| crystal | symmetry | case | theory | remark | result |
|---|---|---|---|---|---|
| Mg-Ni compound MgNi₅ | No. 65 | (100)-oriented surface, film thickness 10.7 Å | SOGGA | - | calculated energy gap 0.00 eV |
| Mg-Pd-Sn compound Mg₅Pd₆Sn | No. 10 | zinc dopant on a palladium site (next to 7 Mg, 6 Pd and 1 Sn), 1-in-12 replacement | r2SCAN+D3(BJ)+SOC | doubtful: it includes the strain energy of another functional's geometry | substitution energy 1.20 eV |
| Au-Cu-Sn compound AuCu₄Sn₃ | No. 25 | silver dopant on a gold site, 1-in-4 replacement | DFT-PBEsol | - | N(E) within ~0.4 eV of EF 0.403 states/eV per atom |
| Ta-Ru compound Ta₂Ru₃ | No. 139 | (110)-oriented surface, film thickness 6.7 Å | DFT-PBEsol | - | surface formation energy 2.64 J m-2 |
| YTaIr2Sb2 | Pmn21 | (110) surface, 12.0 Å film | SCAN+rVV10 | - | electron affinity 3.82 eV |
| ZrCuGeAs | P4/nmm | (100) surface, 9.2 Å film | r2SCAN+SOC | doubtful: it includes the strain energy of another functional's geometry | surface formation energy 1.59 J m-2 |
| Fe2Rh3Cu | P-3m1 | - | DFT-PBEsol | - | lowest optical phonon frequency at Γ (imaginary shown as negative) 73.40 1/cm |
| Pb8Se3Te5 | Pmm2 | neutral Pb vacancy (site 1 of 6), 32-atom cell, from the pure elements | DFT-r2SCAN | - | formation energy 2.26 eV |
| strontium rhodium oxide (SrRh₂O₆) | No. 162 | neutral strontium self-interstitial, 27-atom supercell | DFT-r2SCAN | - | displacement d_max of the most displaced host atom 0.297 angstrom |
| Cd₃S₂Se | No. 186 | neutral interstitial fluorine, 36 atoms per supercell, pure elements as reference | SevenNet-0 (machine-learned potential) | - | formation energy -1.89 eV |
| Ba-Rh-Au-Zn compound Ba₄Rh₂AuZn | No. 187 | neutral zinc antisite on the gold site, 32-atom supercell | DFT-r2SCAN | - | N(E) within ~0.4 eV of EF 0.714 states/eV per atom |
| Mg-Hf-Ga compound Mg₂HfGa₅ | No. 139 | (100)-oriented surface, film thickness 8.0 Å | PET-OMAD-S (machine-learned potential) | - | surface formation energy 0.92 J m-2 |